When rock-salt CdS in Fm-3m (-3% biaxial strain in the (110) plane) is calculated with SevenNet-l3i5+D3(BJ) (machine-learned potential), the strain energy is 14.24 meV/atom and the mean in-plane stress σ$_∥$ (positive = tensile) is -3.873 GPa.